First-principles data

When K3Re2OBr10 (space group I4/mmm) (-3% uniaxial strain along [001]) is calculated with GGA-PBEsol, the mean transverse strain is 1.373 %.